Computed values

optB88-vdW//rev-vdW-DF2 run on ring-opening reaction of cyclo[C(C)CCHCHCH]* to adsorbed CCHCHCHCC over Ru(0001) (remark: the same calculation in rev-vdW-DF2 missed its lab check) finished: intrinsic activation energy of the surface step, from the adsorbed reactant = 0.69 eV
r2SCAN+rVV10//rev-vdW-DF2 run on elementary step CH3CH* + * → CH2CH* + H* on Mo(110) (remark: the same calculation in rev-vdW-DF2 missed its lab check) finished: intrinsic activation energy of the surface step, from the adsorbed reactant = 0.21 eV
optB88-vdW//rev-vdW-DF2 run on Cl transfer from adsorbed Al(CH3CH(CH2)CH3)2Cl to the Al-terminated RuAl(100) surface to leave adsorbed Al(CH3CH(CH2)CH3)2 (remark: the same calculation in rev-vdW-DF2 missed its lab check) finished: intrinsic activation energy of the surface step, from the adsorbed reactant = 0.46 eV, apparent activation energy relative to the gas-phase reactant = -1.67 eV
rev-vdW-DF2 run on SiCl3N(C(CH3)(NCH3))(CH3)* → Me-amd* + SiCl3* on Si-terminated RhSi(011) (MnP-type, b < a < c), Me-amd: N,N'-dimethylacetamidinate (remark: this method missed its lab check; a lower, chelated state may have been missed; a lower path, on which other bonds change too, may exist; only an estimate, as no saddle converged) finished: intrinsic activation energy of the surface step, from the adsorbed reactant = 1.45 eV
rev-vdW-DF2 run on ring opening of adsorbed cyclo[C(C)CCHCHCH] to adsorbed CHCHCHC(C)C on the mixed Ni/Si-terminated NiSi(111) surface (remark: this method missed its lab check; the surface itself rearranges) finished: intrinsic activation energy of the surface step, from the adsorbed reactant = 1.81 eV
rev-vdW-DF2 run on the reaction Al(N(CH3)2)(acac)* → Al(N(CH3)2)* + acac* on Al/Rh-terminated RhAl(110), acac: acetylacetonate (remark: this method missed its lab check; DFT didn't follow the whole path) finished: intrinsic activation energy of the surface step, from the adsorbed reactant = 1.55 eV
r2SCAN+rVV10//rev-vdW-DF2 run on scission of surface-bound (CH3)3CNH2 into surface-bound CH3C(CH3)CH3 and NH2 on the N/Ti termination of TiN(100) (remark: the same calculation in rev-vdW-DF2 missed its lab check) finished: intrinsic activation energy of the surface step, from the adsorbed reactant = 1.62 eV, apparent activation energy relative to the gas-phase reactant = 0.41 eV
rev-vdW-DF2 run on cleavage of hydrogen from surface-bound CH3CHCH, with CH3CCH and H both staying adsorbed, on Al3Ta(110) terminated by aluminum (remark: this method missed its lab check) finished: intrinsic activation energy of the surface step, from the adsorbed reactant = 1.06 eV